With transition-state theory on r2SCAN+rVV10, we obtain for the reaction SbH3(g) → SbH2* + H* (dissociative adsorption; SbH2 goes to the Si atom and H to the Ge atom) at the two atoms of one dimer (bare Si and bare Ge) on clean Si(001)-(2×1) (in-plane supercell area 2.36 nm²) (remark: this method missed its lab check on barriers; a lower path may exist) a common logarithm of the barrier-crossing frequency per free site, in s⁻¹, from the gas at 1 Torr and 600 °C of 4.4, a common logarithm of the barrier-crossing frequency per free site, in s⁻¹, from the gas at 1 Torr and 800 °C of 4.1, a common logarithm of the barrier-crossing frequency per free site, in s⁻¹, from the gas at 1 Torr and 1000 °C of 3.9, a log k (base 10, s⁻¹) referenced to the adsorbed state, T = 400 °C of 8.1, a log k (base 10, s⁻¹) referenced to the adsorbed state, T = 600 °C of 9.0 and a log k (base 10, s⁻¹) referenced to the adsorbed state, T = 800 °C of 9.7.

With transition-state theory on RPBE//r2SCAN+rVV10, we obtain for the reaction AsH3(g) → AsH2* + H* (dissociative adsorption) at the two atoms of one dimer (bare Si and bare Si) on bare Si(001)-2×1 surface with one C atom occupying the closest equivalent top-layer position that has no bond to the site (in-plane supercell area 2.36 nm²) (remark: r2SCAN+rVV10 missed its lab check on barriers) a common logarithm of the barrier-crossing frequency per free site, in s⁻¹, from the gas at 1 Torr and 400 °C of 1.2, a common logarithm of the barrier-crossing frequency per free site, in s⁻¹, from the gas at 1 Torr and 600 °C of 1.6, a common logarithm of the barrier-crossing frequency per free site, in s⁻¹, from the gas at 1 Torr and 800 °C of 1.8, a common logarithm of the barrier-crossing frequency per free site, in s⁻¹, from the gas at 1 Torr and 1000 °C of 2.0, a log k (base 10, s⁻¹) referenced to the adsorbed state, T = 400 °C of 9.1 and a log k (base 10, s⁻¹) referenced to the adsorbed state, T = 600 °C of 10.0.

Calculations on the etch step (*O)2Si(OH)2 + H2O(g) → (*O)Si(OH)3 + *OH (H2O breaking the Si-O back bond) on amorphous SiO2 with an OH coverage of 4.1 nm⁻² (at one SiO₄ unit with initial-state Si–O distances of 1.60, 1.63, 1.64 and 1.64 Å, lateral cell area 1.45 nm²) with transition-state theory on HSE06-D3(BJ)//r2SCAN+rVV10 (remark: r2SCAN+rVV10 missed its lab check on barriers; a higher saddle may lie on the way; one patch of a glass that a learned potential made; one site of one small amorphous model; the surface is metastable, as it has a lower form) yield a log10 of the gas-surface reaction rate per open site in s⁻¹ at 1 Torr and 25 °C, gas phase as the initial state of -11.0, a log10 of the gas-surface reaction rate per open site in s⁻¹ at 1 Torr and 250 °C, gas phase as the initial state of -5.5, a log10 of the gas-surface reaction rate per open site in s⁻¹ at 1 Torr and 600 °C, gas phase as the initial state of -2.5, a common logarithm of the elementary-step rate constant in s⁻¹ at 25 °C, referenced to the adsorbed state of -9.0, a common logarithm of the elementary-step rate constant in s⁻¹ at 250 °C, referenced to the adsorbed state of 0.0 and a common logarithm of the elementary-step rate constant in s⁻¹ at 600 °C, referenced to the adsorbed state of 4.7.

Calculations on the reaction GaCl3(g) + H* → GaCl2* + HCl(g) (exchange with a surface group; the two bonds swap partners) at a surface Si atom on H-covered Si(111) (1.15 nm² cell) with transition-state theory on HSE06-D3(BJ)//r2SCAN+rVV10 (remark: not checked against measurements) yield a common logarithm of the barrier-crossing frequency per free site, in s⁻¹, from the gas at 1 Torr and 400 °C of -2.5, a common logarithm of the barrier-crossing frequency per free site, in s⁻¹, from the gas at 1 Torr and 600 °C of -1.3, a common logarithm of the barrier-crossing frequency per free site, in s⁻¹, from the gas at 1 Torr and 800 °C of -0.5, a common logarithm of the barrier-crossing frequency per free site, in s⁻¹, from the gas at 1 Torr and 1000 °C of 0.0, a log k (base 10, s⁻¹) referenced to the adsorbed state, T = 400 °C of 3.3 and a log k (base 10, s⁻¹) referenced to the adsorbed state, T = 600 °C of 5.5.

Calculations on the reaction Ge2H6(g) → GeH3* + GeH3* (dissociative adsorption; GeH3 goes to the Sn atom and GeH3 to the Ge atom) at the two atoms of one dimer (bare Ge and bare Sn) on otherwise H-covered Ge(001)-2×1 (2.56 nm² cell) with transition-state theory on rev-vdW-DF2//r2SCAN+rVV10 (remark: r2SCAN+rVV10 missed its lab check on barriers; a lower path may exist) yield a common logarithm of the barrier-crossing frequency per free site, in s⁻¹, from the gas at 1 Torr and 300 °C of -4.2, a common logarithm of the barrier-crossing frequency per free site, in s⁻¹, from the gas at 1 Torr and 400 °C of -3.3, a common logarithm of the barrier-crossing frequency per free site, in s⁻¹, from the gas at 1 Torr and 500 °C of -2.6, a log k (base 10, s⁻¹) referenced to the adsorbed state, T = 300 °C of 3.1, a log k (base 10, s⁻¹) referenced to the adsorbed state, T = 400 °C of 4.6 and a log k (base 10, s⁻¹) referenced to the adsorbed state, T = 500 °C of 5.6.

Calculations on the reaction Si2H6(g) → SiH3* + SiH3* (dissociative adsorption) at two bonded surface atoms (bare Ge and bare Ge) on otherwise H-terminated Ge(110) (in-plane supercell area 1.36 nm²) with transition-state theory on rev-vdW-DF2//r2SCAN+rVV10 (remark: r2SCAN+rVV10 missed its lab check on barriers) yield a common logarithm of the barrier-crossing frequency per free site, in s⁻¹, from the gas at 1 Torr and 300 °C of -4.0, a common logarithm of the barrier-crossing frequency per free site, in s⁻¹, from the gas at 1 Torr and 400 °C of -3.2, a common logarithm of the barrier-crossing frequency per free site, in s⁻¹, from the gas at 1 Torr and 500 °C of -2.6, a log k (base 10, s⁻¹) referenced to the adsorbed state, T = 300 °C of 3.8, a log k (base 10, s⁻¹) referenced to the adsorbed state, T = 400 °C of 4.9 and a log k (base 10, s⁻¹) referenced to the adsorbed state, T = 500 °C of 5.8.

Calculations on the reaction Si2H6(g) → SiH3* + SiH3* (dissociative adsorption) at the two atoms of one dimer (bare Si and bare Si) on Si(001)-(2×1):H with one Sn atom in the nearest like top-layer position not directly bonded to the reaction site, which is itself not part of the H coverage (in-plane supercell area 2.36 nm²) with transition-state theory on r2SCAN+rVV10 (remark: this method missed its lab check on barriers) yield a common logarithm of the barrier-crossing frequency per free site, in s⁻¹, from the gas at 1 Torr and 400 °C of 1.4, a common logarithm of the barrier-crossing frequency per free site, in s⁻¹, from the gas at 1 Torr and 600 °C of 1.6, a common logarithm of the barrier-crossing frequency per free site, in s⁻¹, from the gas at 1 Torr and 800 °C of 1.8, a common logarithm of the barrier-crossing frequency per free site, in s⁻¹, from the gas at 1 Torr and 1000 °C of 1.9, a log k (base 10, s⁻¹) referenced to the adsorbed state, T = 400 °C of 9.2 and a log k (base 10, s⁻¹) referenced to the adsorbed state, T = 600 °C of 10.0.

Calculations on the reaction N-HfCl3* + N2H4 → N-HfCl2(NHNH2)* + HCl (co-reactant's ligand exchange; following N-H* + HfCl4 → N-HfCl3* + HCl; the grafted Hf is bonded to one N and three NH2 of the surface) on β-Si3N4 (0001) surface with NH2 and NH densities of 6.0 and 6.0 nm⁻², respectively (in-plane supercell area 1.50 nm²) with transition-state theory on r2SCAN+rVV10 (remark: this method missed its lab check on barriers; a higher saddle may lie on the way; the products lie above the transition state) yield a common logarithm of the barrier-crossing frequency per free site, in s⁻¹, from the gas at 1 Torr and 100 °C of -4.7, a common logarithm of the barrier-crossing frequency per free site, in s⁻¹, from the gas at 1 Torr and 200 °C of -3.6, a common logarithm of the barrier-crossing frequency per free site, in s⁻¹, from the gas at 1 Torr and 300 °C of -2.9, a common logarithm of the barrier-crossing frequency per free site, in s⁻¹, from the gas at 1 Torr and 400 °C of -2.4, a log k (base 10, s⁻¹) relative to an intermediate as the starting state, T = 100 °C of -2.1 and a log k (base 10, s⁻¹) relative to an intermediate as the starting state, T = 200 °C of 1.0.